{"formula": "Ni2CuTi5", "sg": "#139", "xc": "LDA", "remark": "doubtful: the cell and its end members may not have kept one structure", "enthalpy of mixing ΔH_mix from the Im-3m end members Ti5Ni3 and Ti5Cu3 [meV atom⁻¹]": 7.704}